Calculated properties

When IrZn2 (Fm-3m) is calculated with rMGGAC, the electronic DOS in a window of about ±0.2 eV centered on the Fermi energy is 0.307 states/eV per atom and the Fermi velocity averaged over the Fermi surface is 7.607 10⁵ m/s.
We ran revTPSS on Zr4GaN2S (P-6m2) and found that its electronic DOS in a window of about ±0.2 eV centered on the Fermi energy is 0.388 states/eV per atom.
We ran v2-sregTM on HfNbCSi (Pmn2_1) and found that its electronic DOS in a window of about ±0.2 eV centered on the Fermi energy is 0.495 states/eV per atom.
We ran TASK on In4BSb5 (R3m) and found that its electronic DOS in a window of about ±0.2 eV centered on the Fermi energy is 0.062 states/eV per atom.